{"compound": "Co2AgK3Cl8", "space_group": "P-3m1, #164", "method": "r2SCAN+U+rVV10", "distance to the next valence band of its spin [eV]": 0.16}
{"compound": "LaYIrPd", "space_group": "F-43m", "method": "r2SCAN", "absorption of a small sphere in water (400 to 700 nm) [μm²/μm³]": 18, "absorption of a small sphere in water (700 to 1350 nm) [μm²/μm³]": 5.8}
{"compound": "Al3Ga4MgBa2", "space_group": "P-4m2, #115", "method": "r2SCAN", "states at the Fermi level per eV per atom of its element (Ba 5d)": 0.28, "states at the Fermi level per eV per atom of its element (Ga 4s)": 0.054, "states at the Fermi level per eV per atom of its element (Ga 4p)": 0.41, "states at the Fermi level per eV per atom of its element (Al 3p)": 0.17}
{"compound": "Eu2KBr6", "space_group": "P-31m, #162", "method": "r2SCAN+rVV10", "nearest neighbours (Eu–Br) [Å]": 2.92, "nearest neighbours (K–Br) [Å]": 3.25}
{"compound": "MgAs4", "space_group": "P21/c, #14", "expt.": "MgAs4 (P41212): density 4.62 g/cm³", "method": "r2SCAN", "shear modulus [GPa]": 30.9, "Young's modulus [GPa]": 77.0, "Poisson ratio": 0.24, "density [g/cm³]": 4.59, "hydrostatic bulk modulus [GPa]": 49.7, "universal anisotropy index": 0.38}
{"compound": "plutonium monoantimonide (PuSb)", "space_group": "P4/mmm, #123", "method": "r2SCAN+rVV10", "states at the Fermi level [per eV per atom]": 0.78}
{"compound": "CoNaSeS", "space_group": "R3m, #160", "method": "r2SCAN", "hole mass (in the ab plane) [m_e]": 3.4, "hole mass (along c) [m_e]": 13}
{"compound": "BaLa4Ag5", "space_group": "P4/mmm", "method": "r2SCAN", "colour CIELAB (L*)": 75, "colour CIELAB (a*)": -5, "colour CIELAB (b*)": 7, "colour CIELAB (C*)": 9}
{"compound": "Bi3TiSbO9", "space_group": "P21", "method": "r2SCAN", "electron mass (along b) [m_e]": 1.8, "electron mass (at 27° from [10−1]) [m_e]": 2.7, "electron mass (at 18° from [101]) [m_e]": 6.0}
{"compound": "NiCoMg2La6", "space_group": "I4/m, #87", "method": "r2SCAN", "nearest neighbours (La–Co) [Å]": 2.58, "nearest neighbours (La–Ni) [Å]": 2.68, "nearest neighbours (La–Mg) [Å]": 3.63}
{"compound": "C5H8O3S", "space_group": "P-1, #2", "method": "r2SCAN+rVV10 shifted to the HSE06 gap", "refractive index at long wavelengths": 1.63, "electronic permittivity": 2.65, "refractive index at 589 nm": 1.64, "birefringence at long wavelengths": 0.104, "birefringence at 589 nm": 0.111, "Abbe number": 60}
{"compound": "Y6SeO12", "space_group": "R-3, #148", "method": "r2SCAN", "gap slope with pressure [meV/GPa]": 13.7, "calculated gap slope with log volume [eV]": -2.14, "calculated least direct gap slope with log volume [eV]": -2.45, "hydrostatic bulk modulus [GPa]": 156}